Calculated properties

Calculations on Zn4Si3GeO12 [P-1] with MACE-MPA-0 (machine-learned potential) yield a v_t (polycrystal) of 4.572 km s⁻¹ and a Θ_D (elastic) of 731.6 K.
Calculations on AlZr3Hf2 [Amm2] with PET-OMAD-S (machine-learned potential) yield a v_t (polycrystal) of 2.385 km s⁻¹ and a Θ_D (elastic) of 286.9 K.
With Stillinger-Weber (force field), we obtain for Hg4CdSeS3Te [C222] a v_t (polycrystal) of 1.702 km s⁻¹ and a Θ_D (elastic) of 189.1 K.
With PET-OMat-S (machine-learned potential), we obtain for Ni3PtRu2Co [Imm2] a v_t (polycrystal) of 2.935 km s⁻¹ and a Θ_D (elastic) of 421.2 K.
Calculations on ordered Zn0.25Cd0.75Se2 [R-3] with MACE-MPA-0 (machine-learned potential) yield a v_t (polycrystal) of 1.752 km s⁻¹ and a Θ_D (elastic) of 201.1 K.
With MACE-MPA-0 (machine-learned potential), we obtain for SnZr6GeSi2 [Amm2] a v_t (polycrystal) of 3.497 km s⁻¹ and a Θ_D (elastic) of 425.1 K.
Calculations on Ag2CuAu9 [Cmmm] with EAM (force field) yield a v_t (polycrystal) of 1.371 km s⁻¹ and a Θ_D (elastic) of 181.4 K.
Calculations on Ir2Sb2TeS [P21] with MACE-MPA-0+D3(BJ) (machine-learned potential) yield a v_t (polycrystal) of 2.713 km s⁻¹ and a Θ_D (elastic) of 330.1 K.
With MACE-MPA-0 (machine-learned potential), we obtain for Ni3Pt5Si8Ge8 [I4/mmm] a v_t (polycrystal) of 1.923 km s⁻¹ and a Θ_D (elastic) of 254.1 K.
With DFT (PBEsol), we obtain for In2Ag2GeO6 [C2/m] a v_t (polycrystal) of 2.173 km s⁻¹ and a Θ_D (elastic) of 298.0 K.
With SOGGA, we obtain for In3As2P [Cmc21] a v_t (polycrystal) of 2.237 km s⁻¹ and a Θ_D (elastic) of 248.4 K.
Calculations on InLi2SbSe4 [I-4m2] with DFT (PBEsol) yield a v_t (polycrystal) of 2.410 km s⁻¹ and a Θ_D (elastic) of 282.3 K.
Calculations on AlIn3PAsSb2 [Amm2] with r2SCAN meta-GGA yield a v_t (polycrystal) of 2.371 km s⁻¹ and a Θ_D (elastic) of 254.6 K.
Calculations on Al2AgCuS2Te2 [P1] with PET-OMat-S (machine-learned potential) yield a v_t (polycrystal) of 2.186 km s⁻¹ and a Θ_D (elastic) of 251.3 K.
Calculations on Co10RhIr5 [C222] with PET-OMat-S (machine-learned potential) yield a v_t (polycrystal) of 2.942 km s⁻¹ and a Θ_D (elastic) of 419.5 K.
With MACE-MPA-0 (machine-learned potential), we obtain for Pd7NiPt2La2 [C2/m] a v_t (polycrystal) of 2.119 km s⁻¹ and a Θ_D (elastic) of 266.9 K.
Calculations on ordered Mg0.5Cd0.5Zr3 [Cmmm] with SevenNet-0 (machine-learned potential) yield a v_t (polycrystal) of 1.193 km s⁻¹ and a Θ_D (elastic) of 143.4 K.
With PET-OMat-S (machine-learned potential), we obtain for TaAu3Se3S [R3m] a v_t (polycrystal) of 1.353 km s⁻¹ and a Θ_D (elastic) of 146.0 K.
With MACE-MPA-0 (machine-learned potential), we obtain for HgZn3Cu2B2Se8 [C2] a v_t (polycrystal) of 2.082 km s⁻¹ and a Θ_D (elastic) of 251.0 K.
With MACE-MPA-0 (machine-learned potential), we obtain for In2Pt8Ni5Fe [Fmmm] a v_t (polycrystal) of 2.121 km s⁻¹ and a Θ_D (elastic) of 290.2 K.
Calculations on Y4Ag4Se3STe4 [Cm] with MACE-MPA-0 (machine-learned potential) yield a v_t (polycrystal) of 1.543 km s⁻¹ and a Θ_D (elastic) of 171.9 K.
With SevenNet-0 (machine-learned potential), we obtain for Bi2In2Zr3Hf5 [Imm2] (remark: doubtful: it relaxed to a cell whose proportions differ from the given one's by over 8%) a v_t (polycrystal) of 1.503 km s⁻¹ and a Θ_D (elastic) of 178.0 K.
With SevenNet-l3i5 (machine-learned potential), we obtain for Zn4CdMgS2Se4 [P1] a v_t (polycrystal) of 2.068 km s⁻¹ and a Θ_D (elastic) of 240.2 K.
With r2SCAN meta-GGA, we obtain for Cd3ZnTe2Se2 [C2] a v_t (polycrystal) of 1.758 km s⁻¹ and a Θ_D (elastic) of 189.2 K.
With MACE-MPA-0 (machine-learned potential), we obtain for PdV3Nb5 [Imm2] a v_t (polycrystal) of 2.285 km s⁻¹ and a Θ_D (elastic) of 303.4 K.
Calculations on Zr5SeS3 [Cm] with MACE-MPA-0 (machine-learned potential) yield a v_t (polycrystal) of 2.479 km s⁻¹ and a Θ_D (elastic) of 299.7 K.
Calculations on Al3Mn3SiGe2 [Fmm2] with DFT (PBEsol) yield a v_t (polycrystal) of 4.557 km s⁻¹ and a Θ_D (elastic) of 645.7 K.
Calculations on Rb4TeSSe4 [Cm] with PET-OMat-S (machine-learned potential) yield a v_t (polycrystal) of 1.306 km s⁻¹ and a Θ_D (elastic) of 130.6 K.
With PET-OMAD-S (machine-learned potential), we obtain for ZnCdHg4Se2Te4 [C2] (remark: doubtful: it relaxed to a cell whose proportions differ from the given one's by over 8%) a v_t (polycrystal) of 1.299 km s⁻¹ and a Θ_D (elastic) of 142.2 K.
With DFT (PBEsol), we obtain for AlScYLaO6 [R3] a v_t (polycrystal) of 3.638 km s⁻¹ and a Θ_D (elastic) of 524.6 K.
With r2SCAN meta-GGA, we obtain for Fe2Co [P-3m1] a v_t (polycrystal) of 3.521 km s⁻¹ and a Θ_D (elastic) of 517.8 K.
With PET-OMat-S (machine-learned potential), we obtain for Mn4Ru4Rh4SiGe3 [P-43m] a v_t (polycrystal) of 3.033 km s⁻¹ and a Θ_D (elastic) of 423.1 K.